Computed values

* TaTi3Si4 (tantalum titanium silicide) [Pmmm], uniaxial strain ∥ [100]: +1.5%: PET-OMat-S (machine-learned potential) total energy per atom referenced to zero strain 1.438 meV per atom, tension-positive uniaxial stress 2.057 GPa
* rock-salt CdTe: revPBE mean density of states in a window of roughly ±0.2 eV centred on E_F 0.416 states/eV per atom, average Fermi velocity 4.999 10⁵ m/s
* PtReS4 (platinum rhenium sulfide) [P2/m]: rev-vdW-DF2 formation energy from the elements -0.34 eV atom⁻¹
* GeC5 [P3m1], biaxial ε_∥ = +1.2%, (0001) plane: GFN1-xTB (tight binding) calculated smallest direct gap 2.027 eV
* CoPd3Ni2Si3 [P3m1]: MACE-MPA-0 (machine-learned potential) (remark: without LO-TO splitting) highest-frequency Γ mode without LO–TO splitting 391 cm⁻¹
* MnPtO3 (manganese platinum oxide) [R-3]: r2SCAN total magnetic moment per atom 0.00 μ_B/atom
* ordered SrHf0.5Ti0.5O3 [I4/m]: r2SCAN (remark: doubtful) hole effective mass m_h* harmonically averaged over directions 1.899 m_0
* CdSeO3 [Pnma]: PBEsol distance from selenium to the furthest atom in its first coordination sphere 1.741 angstrom
* CaZrPd2Pb intermetallic [Cmmm], at p = 2 GPa: PW91 (remark: doubtful: the k-mesh, or the interpolation on it, may be too coarse) mean density of states in a window of roughly ±0.2 eV centred on E_F 0.503 states/eV per atom
* CaCo2ZrO6 (calcium cobalt zirconium oxide) [R32]: r2SCAN (remark: doubtful: it includes the strain energy of another functional's geometry) formation energy from the elements -2.34 eV atom⁻¹
* TlVP2Br2 [P-6m2]: PBE+D3(BJ) formation energy from the elements -0.36 eV atom⁻¹
* La8Co4O17 (lanthanum cobalt oxide) [C2]: PBE+U mean atomic volume 13.4 Å3/atom
* YGa2N3 (yttrium gallium nitride) [P-3m1]: r2SCAN+rVV10 C33 425.7 GPa, C44 92.02 GPa, Poisson's ratio (Voigt–Reuss–Hill average) 0.305, longitudinal sound velocity v_l (polycrystalline) 6.931 km s⁻¹, transverse wave speed c_T in a polycrystalline solid 3.670 km s⁻¹, Debye temperature from elastic constants 548.5 K
* ordered W0.5Mo0.5Al5 [P312], uniaxial strain ∥ [11-20]: -1.5%: PBE mean density of states in a window of roughly ±0.4 eV centred on E_F 0.186 states/eV per atom, total energy per atom referenced to zero strain 2.546 meV per atom, tension-positive uniaxial stress -3.483 GPa
* Ga2AlAs3 (gallium aluminum arsenide) [Imm2], uniaxial strain ∥ [010]: -0.8%: HSE06@PBE calculated band-gap energy 1.60 eV
* ordered GeS0.25Se0.5Te0.25 [Pm], uniaxial strain ∥ [010]: -1.5%: rev-vdW-DF2 hole effective mass m_h* harmonically averaged over directions 0.304 m_0, total energy per atom referenced to zero strain 0.974 meV per atom, tension-positive uniaxial stress -0.813 GPa
* ZrNbN2 [P4/mmm], -3% uniaxial strain along [110]: r2SCAN mean density of states in a window of roughly ±0.2 eV centred on E_F 0.418 states/eV per atom, total energy per atom referenced to zero strain 20.65 meV per atom, tension-positive uniaxial stress -20.11 GPa
* ordered Zn0.5Cd0.5Se0.5Te0.5 [P3m1], biaxial ε_∥ = +2%, (11-20) plane: Stillinger-Weber (force field) total energy per atom referenced to zero strain 6.703 meV per atom, average in-plane stress (tensile positive) 1.891 GPa
* PbGeSiN4 [Pm]: PBE volumetric mass density 6.310 g cm⁻³, average distance from each atom to its closest neighbor 1.838 angstrom, lattice parameter a 8.170 angstrom, b-axis length 3.179 angstrom, length of lattice vector c 8.234 angstrom, lattice parameter β (conventional cell) 116.4 degrees
* ordered HgSe0.5Te0.5 [R3m], at p = 1.5 GPa: PBEsol volume change -2.991 %
* Mo3ReS5Se3 [P3m1]: PBE+D3(BJ) mean atomic volume 18.2 Å3/atom
* NaCaLaBr6 (sodium calcium lanthanum bromide) [P312]: AM05 mean atomic volume 33.0 Å3/atom
* ordered Ge0.5Si0.5O2 [Cmmm], biaxial ε_∥ = -1%, (001) plane: PBE+D3(BJ) total energy per atom referenced to zero strain 2.778 meV per atom, average in-plane stress (tensile positive) -4.685 GPa
* Ag2O3 (silver oxide) [Fdd2], -1.5% [001] uniaxial strain, lateral dimensions fixed: PBEsol effective mass of electrons 0.90 m_0
* In2Ga2SeTe3 [Fmm2], -1.2% biaxial strain in the (001) plane: PBE lattice parameter a 6.633 angstrom, b-axis length 11.82 angstrom, length of lattice vector c 12.17 angstrom, volumetric mass density 5.784 g cm⁻³, average distance from each atom to its closest neighbor 2.757 angstrom, min. Ga–1NN distance 2.463 angstrom
* AlNbAs2Cl2 [P2/m], at p = 8 GPa: r2SCAN+D3(BJ) mean atomic volume 17.9 Å3/atom
* YAl3B2N6 [P3m1]: PBE (remark: doubtful: it relaxed to a cell whose proportions differ from the given one's by over 8%) mean atomic volume 11.6 Å3/atom
* Cu2InScO4 (copper indium scandium oxide) [P-3m1]: LDA lowest zone-centre optic mode frequency (negative when imaginary) 47.40 cm⁻¹
* GeZr2O6 [C222]: r2SCAN (remark: without LO-TO splitting) highest-frequency Γ mode without LO–TO splitting 998 cm⁻¹
* Ti3Co2Ni2Si5 (titanium cobalt nickel silicide) [Pmm2]: r2SCAN (remark: doubtful: it includes the strain energy of another functional's geometry) formation energy from the elements -0.55 eV atom⁻¹
* ordered Ga0.5Al0.5As0.5Sb0.5 [R3m], uniaxial strain ∥ [0001]: +1%: LDA mean atomic volume 25.2 Å3/atom
* ordered MnS0.5Se0.5 [C222], +3.38% [001]/[100] shear strain: HSE06 calculated band-gap energy 3.03 eV